Ta(110) (clean surface), surface Ta atom (bonded to H and 10 Ta, and to C of the adsorbate; 0.1 Å above the adsorbate-free surface's top heavy atom; one of 2 alike) beside reacted ZnEt2 (split into C2H5Zn (on Ta) and C2H5 (on Ta)), coverage = 0.81/nm2 by RPBE ΔSCF on r²SCAN+rVV10 geometries (remark: its lab check passed, but had no case like this; other products may be lower) → Ta 4f7/2 binding energy (referenced to the Fermi level, calibrated to one measured line) 22.03 eV, Ta 4f7/2 BE shift from the substrate signal 0.46 eV